Calculated properties

When Sr₅Ti₄O₁₃ in the Ruddlesden-Popper structure with 4 substitutional Ca on the Sr sublattice per 2-formula-unit cell (lowest arrangement found, stress-free, space group C2221) is calculated with DD-PBE0 on r²SCAN+rVV10 geometries (remark: not checked against measurements), the theoretical band gap is 3.44 eV.
We ran HSE06 on r²SCAN+rVV10 geometries on (Li, Ta)-codoped w-GaN with Li on 12.5% and Ta on 12.5% of cation sites (stress-free, one quasi-random Ga36Li6Ta6N48 cell, lowest unconstrained path found for polarization reversal in 48 formula units) and found that its theoretical band gap (at the transition state) is 1.48 eV.
We ran HSE06 on r²SCAN+rVV10 geometries on polar Pca2₁ HfO₂ containing La on 6.25% of cation sites together with compensating O-site vacancies on 1.56% of O sites ((111) film at -1% biaxial strain, one quasi-random Hf30La2O63 cell, uniform polarization reversal through the tetragonal structure) (remark: the tetragonal structure is distorted) and found that its theoretical band gap (at the transition state) is 5.32 eV.
When (Zn, Ti)-codoped w-AlN with Zn on 8.33% and Ti on 8.33% of cation sites ((0001) film at -3% biaxial strain, one quasi-random Al40Zn4Ti4N48 cell) is calculated with r²SCAN+rVV10 (remark: the same calculation in HSE06 missed its lab check), the theoretical band gap (counting any defect levels) is 2.01 eV.
When La-doped antipolar orthorhombic Pbca HfO₂ with 12.5% La on the cation sites and 3.12% charge-compensating O vacancies on the O sites (clamped to the polar phase's (111) plane at +2% biaxial strain, in its own lowest orientation, one quasi-random Hf28La4O62 cell) is calculated with LDA (remark: not checked against measurements), the theoretical band gap (counting any defect levels) is 3.92 eV.
We ran PBEsol on ZnO, layered hexagonal, buckling suppressed by constraint, Al dopant on 8.33% and compensating V_cation on 4.17% of cation sites (stress-free, one quasi-random Zn42Al4O48 cell) (remark: the same calculation in HSE06 missed its lab check) and found that its theoretical band gap (counting any defect levels) is 1.00 eV.
When polar Pca2₁ HfO₂ containing Ba on 6.25% of cation sites together with compensating O-site vacancies on 3.12% of O sites ((001) film at 0% biaxial strain, one quasi-random Hf30Ba2O62 cell, lowest unconstrained path found for polarization reversal in 32 formula units) is calculated with HSE06 on r²SCAN+rVV10 geometries, the theoretical band gap (at the transition state) is 5.59 eV.
We ran LDA on polar orthorhombic (Pca21) Hf0.5Zr0.5O2 with Sr on 6.25% of the cation sites and compensating vacancies on 3.12% of the O sites (clamped to the polar phase's (001) plane at +2% biaxial strain, in its own lowest orientation, one quasi-random Hf15Zr15Sr2O62 cell) (remark: not checked against measurements) and found that its theoretical band gap (counting any defect levels) is 3.53 eV.
When rock salt Al0.75Sc0.25N with Hf on 2.08% of the cation sites and C on 2.08% of the anion sites (stress-free, one quasi-random Al35Sc12HfCN47 cell) is calculated with LDA (remark: the same calculation in HSE06 missed its lab check), the theoretical band gap (counting any defect levels) is 1.21 eV.
We ran HSE06 on r²SCAN+rVV10 geometries on polar Pca2₁ HfO₂ containing Tm on 6.25% of cation sites together with compensating O-site vacancies on 1.56% of O sites (stress-free, one quasi-random Hf30Tm2O63 cell, uniform polarization reversal through the tetragonal structure) (remark: the tetragonal structure is distorted; 4f levels left out) and found that its theoretical band gap (at the transition state) is 5.55 eV.
We ran HSE06 on tetragonal (P42/nmc) Hf0.5Zr0.5O2 with Sc on 6.25% of the cation sites and Cl on 3.12% of the anion sites (stress-free, one quasi-random Hf15Zr15Sc2O62Cl2 cell) (remark: not checked against measurements; the tetragonal cell is distorted, and is tetragonal only on average) and found that its theoretical band gap (counting any defect levels) is 5.45 eV.
When (Na, Ga)-codoped w-ZnO with Na on 16.7% and Ga on 16.7% of cation sites (stress-free, one quasi-random Zn32Na8Ga8O48 cell) is calculated with HSE06 on r²SCAN+rVV10 geometries (remark: this method missed its lab check), the theoretical band gap (counting any defect levels) is 1.84 eV.